First-principles data

1. monoclinic ordered Na0.25Li0.75HSe in No. 5: optB88-vdW (remark: doubtful: it includes the strain energy of another functional's geometry) energy of mixing from LiHSe and NaHSe in the Cc structure 5.353 meV/atom